Calculated properties

| Crystal | Case | Theory | Remark | Stable charge state at the a-In<sub>2</sub>O<sub>3</sub> VBM [e] | Stable charge state with the Fermi level at the conduction band minimum of a-In<sub>2</sub>O<sub>3</sub> [e] |
|---|---|---|---|---|---|
| an O vacancy with added 2 F near the interface of amorphous HfO2 on amorphous In2O3 | 6.5 Å into the amorphous In2O3 from interface 1 | HISS | one site in one model; shallow levels aren't counted | 1 | 0.00 |